Computed values

Formula; System; Method; Remark; Si–O distance (attacked atom to leaving atom) [Å]; Distance between the attacked Si and the Br of the molecule [Å]; r(Br_mol···H_transferred) [Å]; Internuclear distance r from the migrating H to the leaving-group O [Å]
borophosphosilicate glass (Si28B6P4O75, B:P:Si = 3:2:14); reaction Si-O + HBr → Si-Br + H-O of one molecule with one Si-O bond, at one 1.63 Å bond picked as typical, with the attacked Si bonded to 4 O, and the leaving O to 2 Si at an angle of 141° to the bond, with the molecule beside it, before it reacts; r2SCAN+rVV10; the glass is a bond-switching model; 1.63; 5.20; 1.44; 3.37